First-principles data

r²SCAN predicts that tungsten volume diffusion in crystalline fcc iridium (remark: this method missed its lab check) has an energy of the substitutional W above the most stable state of W there of 0.00 eV and an energy of the pair of substitutional W and a vacancy on Ir sites above the most stable state of W there of 1.58 eV.